Calculated properties

scalar-relativistic PBE0 predicts that an isolated pair of neutral O and Ge atoms (lowest electronic state found, head-on collision, by centre-of-mass energy) (remark: not checked against measurements) has a distance of closest approach (at 1000 eV) of 0.3983 Å and a distance of closest approach (at 3000 eV) of 0.2548 Å.
scalar-relativistic MP2 predicts that the isolated neutral Cr–Se diatomic system (collision: head-on, energy: CM frame, electronic state: lowest found) (remark: not checked against measurements) has a distance of closest approach (at 1000 eV) of 0.547 Å.
r2SCAN predicts that Zn on Al's site next to interstitial H in wurtzite AlN (space group P63mc) (charge 0) (remark: such values missed their lab check) has an initial-state N 1s binding-energy shift from the perfect crystal (one atom 1.9 Å from the defect's centre) of 0.82 eV, an initial-state N 1s binding-energy shift from the perfect crystal (one atom 2.1 Å from the defect's centre) of -0.17 eV, an initial-state N 1s binding-energy shift from the perfect crystal (mean over 2 atoms 2.2 Å from the defect's centre) of -0.17 eV and an initial-state N 1s binding-energy shift from the perfect crystal (one atom 3.3 Å from the defect's centre) of 0.34 eV.
B3LYP-D4/C-PCM gives the second transition state in the aqueous cleavage of the Si-H bond of Si(GeH3)2(SiH3)-H (a cluster model of SiGe) by F⁻ (3 further explicit waters, etchant at 1 mol/L, associative path; at this point: Si-H breaks and H transfer) a Si-H distance (bond to the leaving group) of 2.137 Å and a magnitude of the imaginary frequency of 224 cm-1.